Simulation summary

bare buckled-dimer Si(100)-p(2×2) + Cl (10.2 nm⁻²), recoil ejection of Si from the surface, kick along the outward normal to the Si atom and not to its ligands, which has 1 Si-Si and 3 Si-Cl bonds to the surface or its ligands and lies 1.03 Å below the highest atom, 1.18 nm² cell at 0 K
functional: r2SCAN molecular dynamics
remark: not checked against measurements
estimated outward kinetic energy of the ejected SiCl3 after a recoil of 15.18 eV: 2.18 eV
outward kinetic energy of escaped silicon (estimated, 16.01 eV recoil): 0.88 eV
outward kinetic energy of escaped silicon (estimated, 18.25 eV recoil): 3.29 eV